According to r2SCAN+DMFT at 600 K with a fixed double counting, L12 CoPt₃ (double counting: fixed, bands: r2scan, kelvin: 600) (remark: with mostly assumed scattering) has a paramagnet's electronic thermal conductivity at 600 K by DMFT of 50.9 W/(m K).
At the DD-r2SCANH with spin-orbit coupling level, Na2W2O7 (Pnma) shows an excess of the least direct gap over the band gap by DD-r2SCANH of 0.17 eV.
According to DFT-r2SCAN, the (100) strontium aluminate surface (No. 5) has a surface energy of 1.46 J/m².
At the DFT-r2SCAN level, Ba₃Ca₃Na (No. 107) shows a density of 2.50 g/cm³, an energy above competing phases of 27 meV/atom, a cohesive energy of 1.91 eV/atom and a states at Fermi level of 0.74 per eV per atom.
At the r2SCAN+U level, the (101̄0) CdMo₃O₈Zn surface (No. 186) shows a surface energy of 1.79 J/m².
According to r2SCAN+U+rVV10, LiCaMgFeO4 (P21/m) has a density of 3.22 g/cm³ and an energy above competing phases of 95 meV/atom.
According to DFT-r2SCAN, Ba₃Lu₄O₉ (No. 155) has a density of 8.06 g/cm³, an energy above competing phases of 8 meV/atom and a cohesive energy of 6.54 eV/atom.
At the r2SCAN+rVV10 level, YAg3Te3 (R3m) shows a volume of 28.6 Å³ per atom.
At the DFT-r2SCAN level, the (110) fluorite-type nickel disilicide surface (non-spin-polarized) shows a surface energy of 1.22 J/m².
According to DFT-r2SCAN, La₂N₁₁Si₆Y (No. 100) has a volume of 12.3 Å³ per atom.
According to Boltzmann equation in r2SCAN, O₄Sc₂Zn spinel has a share of the lattice thermal conductivity that is tunnelling between modes at 300 K by the Boltzmann equation in r2SCAN of 3.54 %, a ratio of the best direction's lattice thermal conductivity to the worst's at 300 K by the Boltzmann equation in r2SCAN of 1.00, a lattice thermal conductivity in its worst direction at 300 K by the Boltzmann equation in r2SCAN of 15.31 W/(m K), a mean width of the phonons, as a share of their frequency, at 300 K by the Boltzmann equation in r2SCAN of 1.76 % and a mean lattice thermal conductivity in r2SCAN at 300 K of 15.3 W/(m K).
According to DFT-r2SCAN, CuNi₅S₄ (No. 5) (spin-orbit: if heavy) has a resistivity at 300 K of a square wire 8 nm wide in r2SCAN, with any correction for spin-orbit coupling of 46.1 μΩ cm.
According to HSE06+D3, beta-tellurium dioxide has a formation energy of -0.99 eV per atom. In the lab, it shows a formation enthalpy of -323 kJ/mol (orthorhombic).
At the DFT-r2SCAN level, ordered W₀.₂₅Mo₀.₇₅ (No. 225) shows a spin polarisation of the current, negative for the minority spin of 0.00 %, a lowest plasma frequency of any direction of 7.37 eV, a highest plasma frequency of any direction of 7.37 eV, a resistivity times mean free path of 7.8 10⁻¹⁶ Ω m², a resistivity times mean free path, along the best axis of 7.8 10⁻¹⁶ Ω m² and a resistivity times mean free path, along the worst axis of 7.8 10⁻¹⁶ Ω m².
At the DFT-r2SCAN level, Al₈CoCu₇Ga₈ (No. 216) shows a density of 5.70 g/cm³, an energy above competing phases of 24 meV/atom, a cohesive energy of 3.65 eV/atom and a states at Fermi level of 0.29 per eV per atom.
At the DFT-PBEsol level, AlK₅O₄ (No. 61) (temperature: 300) shows a lattice thermal conductivity along c at 300 K by the Boltzmann equation in PBEsol of 0.76 W/(m K).
At the r2SCAN+U level, NbO₁₀V₃ (No. 7) shows a volume of 10.7 Å³ per atom.
According to r2SCAN+rVV10, Cu₅K₃Se₅ (No. 20) has a calculated band gap of 0.00 eV.
According to DFT-PBEsol, Be₄C₅Hf₃ (No. 166) has a formation energy of -0.59 eV per atom.
According to r2SCAN+rVV10, Bi₂Na₃Sn (No. 42) has a least plasma energy over polarisations of 2.31 eV, a ratio of the second-greatest to the greatest of the three principal plasma energies of 0.93, a share of sunlight that a flat surface absorbs of 33 %, a transmittance of daylight through a film 10 nm thick of 49 %, a plasmonic quality −ε1/ε2 at 1064 nm of 0.26 and a reflectance at 1064 nm of 76 %.
At the DFT-r2SCAN level, ordered Cs₁.₅K₀.₅HfO₃ (No. 26) shows an electronic permittivity by r2SCAN of 3.18.
At the DFT-r2SCAN level, lithium antimonate (No. 161) shows a density of 5.74 g/cm³, an energy above competing phases of 20 meV/atom and a cohesive energy of 4.36 eV/atom.
According to DFT-HSE06, CuKSc₂Te₄ (No. 63) has a calculated band gap of 1.04 eV.
At the DFT-r2SCAN level, DyO₂SY (No. 156) shows a bulk modulus of 129 GPa.